Calculated properties

formula  symmetry  case  functional  result
AlIr  Pm-3m, no. 221  self-supporting film (orientation (110), thickness 1.06 nm), thickness: 5 atomic layers, adsorbate: Cl (ordered, top side only), coverage: 7.9 atoms/nm²  r2SCAN  adsorption height of Cl relative to the highest film atom 1.78 Å; closest contact distance from adsorbed chlorine to any aluminum atom 2.48 Å; closest contact distance from adsorbed chlorine to any iridium atom 2.49 Å; shortest distance from adsorbed Cl to Cl 2.99 Å
NiSi  Pnma, no. 62  self-supporting film (orientation (001), thickness 0.84 nm), 12 atomic planes, both surfaces ending in Si 0.59 Å above the adjacent Ni plane as cut, ordered Cl overlayer adsorbed on the upper surface at a coverage of 5.9 atoms nm⁻²  r2SCAN  adsorption height of Cl relative to the highest film atom 2.04 Å; closest contact distance from adsorbed chlorine to any silicon atom 2.06 Å